Computed values

An O atom (bonded to C) of intact adsorbed Co(CO)3(NO) on hydroxylated monoclinic HfO2(-111) surface (2.3 terminal OH/nm², 2.3 bridging OH/nm²) (surface coverage 0.76 nm⁻²) was studied in PBEsol ΔSCF on r2SCAN+rVV10 geometries (remark: its lab check passed, but had no case like this; a bond of the surface opens), where its core-level O 1s binding energy (from the vacuum level of the adsorbate-free surface, calibrated to one measured line) equals 538.27 eV and its core-level O 1s binding-energy shift (relative to the substrate's own line) equals 2.92 eV.